Computed values

| crystal | symmetry | system | theory | remark | result |
|---|---|---|---|---|---|
| bare monoclinic HfO2(001) | - | surface Hf atom (bonded to 6 O; 0.8 Å below the adsorbate-free surface's top heavy atom) beside intact adsorbed CHF3, coverage 0.95 per nm² | HSE06 ΔSCF on r2SCAN+rVV10 geometries | its lab check passed, but had no case like this; the surface is metastable, as it has a lower form; a bond of the surface opens; less sure for a transition metal in a compound | Hf 4f7/2 binding energy shift relative to the substrate peak -0.21 eV |
| zinc blende AlN with In on 12.5% of the cation sites and Gd on 12.5% of the cation sites | - | stress-free, one quasi-random Al36In6Gd6N48 cell | r2SCAN+rVV10 | - | ECN of Al 4.0; average bond length lav of Al 1.911 angstrom; ECN of Gd 4.0; average bond length lav of Gd 2.232 angstrom; ECN of In 4.0; average bond length lav of In 2.136 angstrom |
| alpha-gallium mononitride | - | Mn-on-Ga substitution neighboring a Mg-on-Ga substitution, charge state 0, total spin 3/2, point group approx. Cs | r2SCAN on HSE06 geometries | - | net spin magnetization summed over all Ga sites 0.12 electrons; net spin magnetization summed over all Mg sites 0.00 electrons; net spin magnetization summed over all Mn sites 2.88 electrons; net spin magnetization summed over all N sites -0.01 electrons |
| a-InGaZnO (In:Ga:Zn = 1:4:1) | - | Zn atom (neighbours O at 1.96, 2.04, 2.04, 2.07 and 2.25 Å; nearest metal Ga at 3.03 Å; 3.2 Å from the defect) at an O vacancy (charge +2; the missing O was bonded to 1 In, 2 Ga and 1 Zn; nearest metals In at 2.4 Å, Ga at 2.5 Å, Zn at 2.7 Å, Ga at 2.8 Å and Zn at 3.2 Å) | r²SCAN | such values missed their lab check; a learned potential made the glass; includes a lasting rearrangement of the glass | C_Q(⁶⁷Zn) -10.9 MHz; quadrupolar asymmetry 0.47 |
| wurtzite aluminium nitride | - | Cr interstitial, q = +3, spin state 2S = 3 | PBEsol | - | Cr-Al bond length (2 nearest Al atoms) 2.33 angstrom; Cr–Al bond-stretching stiffness for each of the 2 Al atoms closest to Cr 10.3 eV/Å²; separation between chromium and its 6th closest neighboring nitrogen atom 2.37 angstrom; Cr–N stretching force constant for the 6th nearest N atom -1.6 eV/Å²; interatomic distance r(Cr–Al) to the 3rd closest Al atom 2.41 angstrom; Cr–Al stretching force constant for the 3rd nearest Al atom 8.2 eV/Å² |
| bare (111)-oriented rhodium surface | - | ordered monolayer of the carboxylic acid C3H6O2 (R-COOH → RCOO* + ½ H2, R = ethyl), areal density 4.02 nm⁻², 1-molecule supercell | r2SCAN+rVV10 on rev-vdW-DF2 geometries | this kind of calculation missed its lab check; such changes were mostly too negative | overlayer-induced change in work function ΔW -1.51 eV |
| hydroxylated α-Al2O3(0001), with 15.3 bridging OH per nm² | - | band of the antisymmetric deformation of CH3 bonded to Si (6 modes per cell) at the reacting site before the step O-SiMe3* + ZnEt2 → O-ZnEt* + SiMe3Et (earlier: SiMe3(NMe2) binds at O-H and loses NMe2 as HNMe2), 1.4 nm² cell | r2SCAN+rVV10 | not checked against measurements | infrared band strength per cell for out-of-plane polarisation 9.8 km/mol |
| a-InGaZnO4 cooled at a rate of 3 × 10¹² K/s | - | Zn atom (neighbours O at 2.02, 2.06, 2.07 and 2.12 Å; H at 1.72 Å; nearest metal Zn at 2.82 Å; 1.72 Å from the defect) at an O vacancy with one H 4.4 Å away (charge +1; as H on metal; the missing O was bonded to 2 Ga and 1 Zn; the metals nearest to the vacant site are Ga at 1.8 Å, Ga at 2.0 Å, Zn at 2.7 Å, Zn at 2.9 Å and Zn at 3.2 Å) | HSE06 on r2SCAN geometries | such values missed their lab check; a learned potential made the glass | C_Q(⁶⁷Zn) 17.7 MHz; quadrupolar asymmetry 0.25 |
| Si–N bond cleavage in Si(NHSiH3)(NH2)2-NHSiH3 (a silicon nitride cluster model) by HF2⁻ with NH4⁺ in aqueous solution | - | extra explicit H2O: 3, etchant: 1 mol/L, preassociated, mechanism: associative | ωB97M-V/C-PCM//B3LYP-D4 | this method missed its lab check | Gibbs free energy change for forming the third intermediate (adduct) from the isolated reactants at 25 °C -43.0 kJ/mol; ΔG_IM4 relative to the sum of the isolated reactants (adduct, T = 25 °C) -2.7 kJ/mol; G(TS5) − G(separated reactants) for H transfer at 25 °C 0.4 kJ/mol; Gibbs energy change from the separated reactants to the fifth intermediate (adduct) at 25 °C -3.4 kJ/mol; G_rel of the 6th TS (Si–N bond scission, T = 25 °C, zero at separated reactants) 1.7 kJ/mol; relative Gibbs energy of the post-reaction complex (25 °C, separated reactants as zero) -51.9 kJ/mol |
| AlH2(dmap) adsorbed on Al/Cu-terminated θ-CuAl2(101) | - | dmap: 1-dimethylamino-2-propoxide | detailed balance with unit sticking on RPBE//rev-vdW-DF2 | the same calculation in rev-vdW-DF2 missed its lab check on binding energies; a bond is so stretched that an adsorbate may be little more than its pieces | log10 of the thermal desorption rate constant k_des in s⁻¹ at 200 °C 12.2; log10 of the thermal desorption rate constant k_des in s⁻¹ at 300 °C 13.2; log10 of the thermal desorption rate constant k_des in s⁻¹ at 400 °C 13.9 |
| SiO2(101) (α-cristobalite, OSiMe3: 2.4 nm⁻², OH: 2.4 nm⁻²) | - | C atom (in a molecule with no bond to the surface; bonded to 3 H and N; one of 4 alike) of intact adsorbed Hf(NEtMe)4, adsorption density 0.61 nm⁻² | r2SCAN on r2SCAN+rVV10 geometries | one of several forms of this termination | ground-state q_Bader(C) 0.43 e; C Bader charge (core-hole state, incl. hole charge) -0.74 e; screening electrons gained by the adsorbate with the core hole (Bader count, which overstates charge transfer) 0.05; range (max − min) of C 1s shifts over like atoms in the initial-state approximation 0.54 eV |
| amorphous-phase HfAl2O5 | - | reaction Hf-O + H2 → Hf-H + H-O of one molecule with one Hf-O bond, one typical site: 2 Å bond, attacked Hf with 7 O neighbors, leaving O with 1 Al and 2 Hf neighbors, angles to the bond 103° and 121° | rev-vdW-DF2 on r2SCAN+rVV10 geometries | not checked against measurements; a learned potential made the glass; the search is unsure in glasses with a metal | energy of the molecular precursor state relative to the gas-phase molecule plus the empty glass 0.89 eV |
| single Sb adatom on β-Si3N4(10-10) with 4.5 NH2 and 4.5 NH per nm² | - | no chemical reaction with the support | PBEsol | the same calculation in r2SCAN+rVV10 missed its lab check | atomic binding energy to the surface, referenced to the atom in vacuum (positive if bound) 0.56 eV |
| O vacancy with 2 F atoms added near the interface between amorphous Al2O3 and β-Ga2O3(-201) | - | β-Ga2O3, 1.1 Å from interface 1 | TASK | one site in one model; shallow levels aren't counted; includes a wider rearrangement of the stack | favoured charge state q at EF = E_VBM of β-Ga2O3 2 e; stable charge with the Fermi level at the CBM of β-Ga2O3 0.00 e |
| amorphous gallium-zinc oxide (1:1 Ga:Zn) | - | O atom (bonded to 2 Ga and 1 Zn; 3.44 Å from the defect) at interstitial H (charge +1; as a hydroxyl; nearest metals Zn at 2.4 Å, Zn at 2.4 Å, Zn at 2.4 Å, Zn at 2.7 Å and Ga at 2.7 Å) | r²SCAN | such values missed their lab check; a learned potential made the glass | ¹⁷O C_Q 5.67 MHz; quadrupolar asymmetry 0.42 |
| H-decorated P_Si near the interface of SiO2 on Si(001), interface model 3 | - | distance from interface 1 into the Si: 0.3 Å | TASK | one site in one model; one charge is only metastable; the passivant doesn't stay bonded at the defect; the same calculation in HSE06 missed its lab check | defect level (+2/+1) above EV of silicon -0.51 eV; defect level (+2/0) above EV of silicon -0.90 eV; defect level (+1/0) above EV of silicon -1.28 eV |
| a-InGaZnO (In:Ga:Zn = 3:1:1) | - | O atom (bonded to 1 In, 1 Ga and 2 Zn; 2.75 Å from the defect) at an O vacancy with one H 2.7 Å away (charge -1; as H on metal; the missing O was bonded to 2 In and 1 Ga; the metals nearest to the vacant site are In at 1.5 Å, Ga at 1.7 Å, In at 2.9 Å, Zn at 3.2 Å and In at 3.3 Å) | LAK on r2SCAN geometries | such values missed their lab check; a learned potential made the glass; metals trap two of the electrons, and in HSE06 such forms are almost never as stable as charge +1; includes a lasting rearrangement of the glass | ¹⁷O C_Q 2.98 MHz |
| amorphous gallium-zinc oxide (5:1 Ga:Zn) | - | Ga atom (bonded to 5 O; 3.23 Å from the defect) at interstitial H (charge -1; as H on metal; nearest metals Ga at 1.6 Å, Ga at 1.7 Å, Ga at 2.8 Å, Ga at 3.0 Å and Ga at 3.1 Å) | r²SCAN | not checked against measurements; a learned potential made the glass; usually not the lowest form at this charge; without the cell's charged background, about 0.2 eV higher per unit of positive charge; with the core hole its sign may differ | initial-state Ga 1s core-level shift (CLS) from the mean Ga binding energy in the defect-free film -0.05 eV; defect-induced initial-state shift in the Ga 1s binding energy of the same atom -0.06 eV |
| the reaction H2* → 2 H* on Ir(211) precovered with 2.2 acac per nm² | - | 1.82 nm² cell, acac: acetylacetonate | RPBE//rev-vdW-DF2 | it may split as it lands; the saddle is mainly another motion than the bond's breaking | forward activation barrier from the adsorbed reactant 0.36 eV |
| elementary step CH3CH(CH3)OH* → CH3CH(CH3)O* + H* on the Ru(0001) surface precovered by 3.1 Me-amd nm⁻² | - | 1.59 nm² cell, Me-amd: N,N'-dimethylacetamidinate | harmonic transition-state theory on optB88-vdW//rev-vdW-DF2 | the same calculation in rev-vdW-DF2 missed its lab check on clean surfaces' barriers; may be too fast, as any rise to the separated fragments isn't counted | log10 of the forward rate constant in s⁻¹ at 200 °C 5.0; log10 of the forward rate constant in s⁻¹ at 300 °C 6.1; log10 of the forward rate constant in s⁻¹ at 400 °C 6.9; decadic logarithm of the reactive sticking coefficient at 300 °C in the absence of blocking by the layer -5.5 |
| amorphous gallium-zinc oxide (1:5 Ga:Zn) | - | O atom (bonded to 4 Zn; 3.73 Å from the defect) at an O vacancy holding one H (charge +1; as H on metal; the missing O was bonded to 2 Ga and 1 Zn; nearest metals Ga at 1.9 Å, Ga at 2.0 Å, Zn at 2.6 Å, Zn at 3.0 Å and Zn at 3.4 Å) | HSE06 on r2SCAN geometries | such values missed their lab check; a learned potential made the glass; the sign means little, as η is near 1 | ¹⁷O C_Q 2.69 MHz |
| germanium-doped c-BN (F-43m) (Ge on 1.56% of N sites, 1.3×10²¹ Ge atoms per cm³) | - | periodic impurity array (q = 0), undoped r2SCAN latt. params., site sym. 3m, w/o SOC | LAK on r2SCAN geometries | not checked against measurements; another form is close in energy, and other methods may prefer it | doping-induced valence band edge shift (aligned at the host cores) -0.175 eV; remaining spectral weight at the top of the valence band 84 %; percentage contribution of germanium to the valence band maximum (VBM) 1.4 %; energy of the minority-spin valence band edge relative to the majority-spin edge 0.026 eV; ΔE_CBM (doped minus undoped, host cores aligned) 0.000 eV; retained spectral weight at the conduction band minimum (CBM) 98 % |
| reaction Mo((CH3)3CN)2Cl2* → Mo((CH3)3CN)2Cl* + Cl* on Mo(110) precovered with 11.4 Si per nm² | - | 1.75 nm² surface supercell | harmonic transition-state theory on rev-vdW-DF2 | this method missed its lab check on clean surfaces' barriers; the surface itself rearranges; an adsorbed state may be short-lived; may be too fast, as any rise to the separated fragments isn't counted | log10 of the forward rate constant in s⁻¹ at 200 °C 9.9; log10 of the forward rate constant in s⁻¹ at 300 °C 10.4; log10 of the forward rate constant in s⁻¹ at 400 °C 10.8 |
| amorphous-phase HfSiO4 | - | reaction Si-O + NH3 → Si-NH2 + H-O of one molecule with one Si-O bond, one bond selected for low ETS, r = 1.6 Å, CN(attacked Si) = 4 O, CN(leaving O) = 2 Si, θ(Si–O–Si) = 130° | r2SCAN+rVV10 | not checked against measurements; a learned potential made the glass; other bonds change too; the search is unsure in glasses with a metal | energy of the molecular precursor state relative to the gas-phase molecule plus the empty glass -1.28 eV |
| amorphous In-Ga-Zn oxide (In:Ga:Zn = 1:3:6) | - | O atom (bonded to 1 Ga and 3 Zn; 2.93 Å from the defect) at interstitial H (charge -1; as H on metal; nearest metals Zn at 1.7 Å, Zn at 1.8 Å, Zn at 1.9 Å, Zn at 2.4 Å and Ga at 3.1 Å) | HSE06 on r2SCAN geometries | such values missed their lab check; a learned potential made the glass; usually not the lowest form at this charge; includes a lasting rearrangement of the glass | ¹⁷O C_Q 2.33 MHz |
| Ga2O3 with an amorphous structure | - | O atom (bonded to 3 Ga; 2.78 Å from the defect) at an O vacancy holding two H (charge +2; as one H on metal and a hydroxyl; the missing O was bonded to 3 Ga; nearest metals Ga at 1.9 Å, Ga at 2.3 Å, Ga at 2.5 Å, Ga at 2.7 Å and Ga at 2.9 Å) | LAK on r2SCAN geometries | such values missed their lab check; a learned potential made the glass | ¹⁷O C_Q 3.42 MHz |
| SiH2I2(a) → SiHI2(a) + H(a) on Si-terminated NbSi2(10-12) predosed to a coverage of 5.2 I atoms/nm² | - | 1.53 nm² surface supercell | optB88-vdW//rev-vdW-DF2 | the same calculation in rev-vdW-DF2 missed its lab check on clean surfaces' barriers; the surface itself rearranges; any barrier to entering the layer is left out | energy of the activated complex relative to the reactant in the gas phase -0.07 eV |
| an O vacancy near the interface of orthorhombic Hf0.5Zr0.5O2(100) on amorphous Al2O3 | - | 0.7 Å into the amorphous Al2O3 from interface 1, at a site bonded to 2 Al + 1 Hf | HSE06 | one site in one model; the glass itself may hold the carrier; this method missed its lab check | vertical transition level εv(0 → +1) above the orthorhombic Hf0.5Zr0.5O2 valence band maximum 3.44 eV; structural relaxation energy after vertical charging, q = 0 to q = +1 1.32 eV; 1D configuration coordinate offset ΔQ, charge states +1/0 3.3 amu^½ Å |
| bare TiN(100) surface | - | surface N atom (bonded to 5 Ti, and to Ta of the adsorbate; 0.1 Å above the adsorbate-free surface's top heavy atom) beside intact adsorbed TaF5, adsorption density 0.86 nm⁻² | RPBE ΔSCF on r2SCAN+rVV10 geometries | its lab check passed, but had no case like this | N 1s BE (vs. EF, one-point calibration to experiment) 397.64 eV; N 1s binding energy shift relative to the substrate peak 0.42 eV |
| wurtzite AlN co-doped with Ca (16.7% of cation sites) and Ti (16.7% of cation sites) | - | Al32Ca8Ti8N48 SQS (one configuration), (0001) film strained biaxially by +1%, homogeneous +P to -P or reverse switching through the layered hexagonal structure | LDA | the same calculation in r2SCAN+rVV10 missed its lab check; real films switch at far lower fields | forward-switching intrinsic Ec, from the steepest gradient of the energy–polarization path 23.5 MV/cm; intrinsic coercive field from the maximum slope of the switching path, backward 21.9 MV/cm |
| a shorted capacitor of polar (Pca21) ZrO2 (111) between Ru(0001) electrodes | - | 6 cation planes thick, hcp Ru strained to fit the film, abrupt single-domain model, polarization counted from cubic fluorite, with 1/2 O added and 1/2 H added for each outermost cation at its top interface, polarized away from the top interface | PBEsol on r2SCAN+rVV10 geometries | not checked against measurements; includes any change in the interface's reconstruction | energy change from the stoichiometric interface relative to O2 and H2 at 0 K, uncorrected -2.65 eV per OH added |
| tungsten hemicarbide (W2C) | P-31m | Mn diffusion by exchange with a vacancy, substitutional on the W site, paired with a W vacancy, chemical potentials limited by the elemental phases or spontaneous vacancy formation, competing compounds neglected | PBEsol on r2SCAN geometries | the same calculation in r2SCAN missed its lab check; a lower path may be missing; diffusion in real samples may be far faster | activation energy of diffusion with equilibrium vacancies, W-rich 4.34 eV; activation energy of diffusion with equilibrium vacancies, C-rich 4.23 eV |